sublimation 1/2 In2(C8H15N2)2(Me)4(s) → InC10H21N2(g) (C8H15N2 has SMILES CC(C)(C)N=C1CCC[N-]1), molecular crystal, space group P21/c, 4 formula units per primitive cell, hypothetical packing copied from the Al analogue by rev-vdW-DF2 (remark: this method missed its lab check on differences between like compounds; the real compound may be bridged, and far less volatile; this functional's sublimation energies depend on the pseudopotentials) → electronic sublimation energy (no vibrational corrections) 106.7 kJ/mol, ΔH_sub(298 K) estimated as ΔE_static − 2RT 101.7 kJ/mol
IrAl (Pm-3m, No. 221), rhenium diffusing by the vacancy mechanism, on Al's site, paired with a vacancy of Al by r2SCAN → Bader charge of Re in the lowest-energy configuration 0.55 e, local magnetic moment on Re in the most stable configuration 1.47 μ_B, relaxation volume in the lowest-energy state -1.5 Å^3, closest Re-Ir contact in the lowest-energy structure 2.59 Å, closest Re-Al contact in the lowest-energy structure 2.98 Å
reaction TiCpCl3* + SiI3* → TiCpCl2* + SiClI3* on Si-terminated TiSi(210) (axes b < c < a) by harmonic transition-state theory on RPBE//rev-vdW-DF2 (remark: an adsorbate has partly split; a lower path, on which other bonds change too, may exist; a much lower path may exist; further bonds break past the saddle) → log10 of the forward rate constant in s⁻¹ at 200 °C, per site at unit coverages 0.5
HF attack on a Si(GeH3)(OH)2-GeH3 cluster representing SiGe with Si–Ge bond rupture in aqueous medium, 6 further explicit waters, etchant at 1 mol/L, associative path by ωB97M-V/SMD//B3LYP-D4 (remark: this method missed its lab check; ωB97M-V's barriers for Ge and SiGe are far above those from measured etch rates) → gas-phase electronic component of the free-energy barrier at 25 °C -41.3 kJ/mol, continuum solvation contribution to the Gibbs energy of activation at 25 °C 21.4 kJ/mol, zero-point vibrational energy (ZPVE) contribution to the Gibbs energy of activation at 25 °C 14.1 kJ/mol, finite-temperature enthalpy correction to the Gibbs free energy barrier (without ZPVE) at 25 °C -3.5 kJ/mol, activation entropy term −TΔS‡ at 25 °C 63.8 kJ/mol
zinc-doped Hf0.5Zr0.5O2 in the polar Pca2_1 phase, Zn on 3.12% of cation sites with compensating V_O on 1.56% of O sites, clamped to the polar phase's (111) plane at 0% biaxial strain, in its own lowest orientation, one quasi-random Zr16Hf15ZnO63 cell by HSE06 on r²SCAN+rVV10 geometries (remark: not checked against measurements) → HOMO energy relative to the polar Pca2_1 film, anion-aligned 0.00 eV, conduction band edge relative to that of the polar Pca21 film, with levels aligned at the anions 0.00 eV
amorphous In-Ga-Zn oxide (In:Ga:Zn = 1:3:6), O atom (bonded to 2 Ga and 2 Zn at 1.89 to 2.50 Å), defect-free, quenched sample 6 by r²SCAN with semicore states (remark: such values missed their lab check; a learned potential made the glass) → oxygen-17 quadrupolar coupling C_Q -2.67 MHz
gaseous La(NEtMe)2(OH)⁺, doublet, cation of: bis(ethylmethylamido)(hydroxo)lanthanum by ωB97X-D3(BJ) → highest Hirshfeld spin population on one ethylmethylamido ligand 0.96, sum of Hirshfeld spin populations on O and H of the hydroxo ligand 0.01
non-crystalline In-Zn oxide of metal composition In:Zn = 1:3, hydroxyl's O at interstitial H (charge -1; with two electrons trapped on metals) by HSE06 ΔSCF on r²SCAN geometries (remark: a learned potential made the glass; without the cell's charged background, about 0.2 eV higher per unit of positive charge; most sites may ionize in a larger cell; most sites include a lasting rearrangement of the glass; most sites are probably less stable than at charge +1) → mean shift in O 1s core-electron binding energy (ΔCEBE) across 29 sites, measured from the oxygen average in the defect-free film 1.00 eV, O 1s BE shift vs. the defect-free film's O mean (lowest of 29 sites) 0.09 eV, O 1s BE shift vs. the defect-free film's O mean (highest of 29 sites) 1.79 eV, average O 1s BE shift for the 3 sites with 2 In and 1 Zn nearest neighbors (vs. the O mean in the defect-free film) 0.95 eV, average O 1s BE shift for the 14 sites with 1 In and 2 Zn nearest neighbors (vs. the O mean in the defect-free film) 1.01 eV, O 1s core-level shift (CLS) averaged over the 7 sites with 3 Zn as bonded neighbours and referenced to the mean O binding energy in the defect-free film 0.97 eV
clean titanium (0001) surface, ordered monolayer of the thiol C6H6S (R-SH → RS* + ½ H2, R = phenyl), 3.37 molecules per nm², 1 per cell by rev-vdW-DF2 (remark: not checked against measurements; r2SCAN+rVV10's magnetism here may be an artefact; a ring has leant over, and binds through its carbons; without spin, though the layer may be magnetic) → reaction energy per molecule relative to the uncoated surface and gas-phase molecules (negative = favorable) -3.68 eV, ΔE_rxn per unit area (vs uncoated surface + gas, negative if exothermic) -12.4 eV/nm²
Dy2O3 (Ia-3, No. 206), dysprosium-site calcium, on the 8a site with 6 O neighbours at a mean 2.28 Å by r2SCAN → number of unpaired spins in the +1 charge state (4f electrons not counted) 0.0
loss of neutral Fe(OAc)2 on electron ionization of gaseous Fe(OAc)3 to leave a rearranged OAc⁺ cation and 2 free electrons by r²SCAN-D4//ωB97X-D3(BJ) (remark: not checked against measurements) → thermochemical onset at 0 K 11.18 eV
pristine Ru(0001), band of the skeletal bend at N bonded to two C and Ta (mixed with the Ta-N stretch of N bonded to two C and Ta; rock of CH3 bonded to N; one mode per cell) at the reacting site after the step Ta(NMe2)5 → Ta(NMe2)4* + NMe2*, 1.0 nm² cell by r²SCAN+rVV10 (remark: the product may have lower forms) → band composition (share of the assigned motion) 40 %